DFT results

According to r²SCAN, Ir5WV4 [P4/mmm, #123] has a ⟨ε2^inter⟩ (800–2500 nm) of 25.
At the GW (G₀W₀@r²SCAN) level, Ga4SbAs3 [P-43m, #215] shows a theoretical Eg of 0.9 eV. When GaAs0.75Sb0.25 (alloy, F-43m) is measured, the band gap is 1.08 eV (film, 300 K, photoemission).